DFT results

Task: estimate the HSE06+D3 result for AlRbO<sub>2</sub> (space group Fd-3m, no. 227).
Answer: ΔE<sub>f</sub> -2.7 eV per atom

Task: estimate the DFT-r2SCAN result for the (010) surface of HfTi2Ge (space group Cmcm).
Answer: vacuum work function 3.0 eV

Task: estimate the r2SCAN+rVV10 result for Zn<sub>2</sub>GeTe<sub>4</sub> (space group I-4, no. 82).
Answer: net magnetic moment μ 0.0 μB per atom

Task: estimate the DFT-r2SCAN result for the (100) surface of ZrIn (space group P4/mmm).
Answer: vacuum work function 4.2 eV

Task: estimate the DFT-r2SCAN result for Pd<sub>7</sub>Ta (space group I4/mmm, no. 139).
Answer: mass density 12.73 g/cc, decomposition energy ΔE<sub>d</sub> (compound minus competing phases) 20 meV per atom, energy of cohesion 4.91 eV per atom and D(E<sub>F</sub>) 0.33 per eV per atom

Task: estimate the DFT-r2SCAN result for Zn<sub>7</sub>Rh<sub>2</sub>Ba<sub>3</sub> (space group I4/mmm, no. 139).
Answer: ΔE<sub>f</sub> -0.3 eV per atom

Task: estimate the DFT-r2SCAN result for Zn<sub>2</sub>Au<sub>4</sub>La (space group I4/mmm, no. 139).
Answer: net magnetic moment μ 0.0 μB per atom

Task: estimate the DFT-r2SCAN result for W<sub>23</sub>HfN<sub>48</sub> (space group C222, no. 21).
Answer: cell volume per atom 21 Å³ per atom

Task: estimate the DFT-r2SCAN result for Sn<sub>7</sub>TiO<sub>16</sub> (space group Immm, no. 71).
Answer: B<sub>0</sub> 210 GPa

Q: What does DFT-r2SCAN give for a neutral Sc vacancy in ScCrGe2 (space group Pbam)?
A: The vacancy-induced change in total magnetic moment is 0.00 Bohr magnetons.

Q: What does r2SCAN+rVV10 give for GaKTe<sub>2</sub> (space group Fdd2, no. 43)?
A: The cell volume per atom is 36 Å³ per atom.

Q: What does r2SCAN+rVV10 give for BeHg<sub>3</sub>Te<sub>4</sub> (space group I-42m, no. 121)?
A: The mass density is 7.50 g/cc, the decomposition energy ΔE<sub>d</sub> (compound minus competing phases) is 14 meV per atom and the energy of cohesion is 2.24 eV per atom.